First-principles data

Crystal	Symmetry	Theory	ΔE relative to I41md [meV/atom]
ZrTe	P6_3mc	PET-OMat-S (machine-learned potential)	543.8
HfPtO4	C2/m	RPA@r2SCAN	166.8